DFT results

boron phosphide (BP) (space group P63/mmc, hexagonal) | rev-vdW-DF2 | lattice constant a: 3.210 Å | lattice constant c: 7.101 Å | density: 2.190 g/cm³ | mean distance to the nearest neighbour: 1.853 Å | mean spacing of the layers: 3.551 Å [lab value: BP (cubic, F-43m): density 2.97 g/cm³]
Mg2SnSiO6 (space group R3) | PBE | volume: 10 Å³ per atom
lanthanum platinum zinc germanide (La2PtZnGe2) (space group P-6m2, hexagonal), neutral platinum vacancy, supercell of 24 atoms | PBEsol | density of states within about 0.4 eV of the Fermi level: 0.665 states/eV per atom
calcium beryllium zinc germanide (CaBeZnGe2) (space group P4/nmm, tetragonal), (1 0 0) slab, slab thickness = 4.0 Å | LDA | mean distance to the nearest neighbour: 2.444 Å | distance between the film's outermost nuclei: 2.508 Å | shortest distance between two atoms: 2.258 Å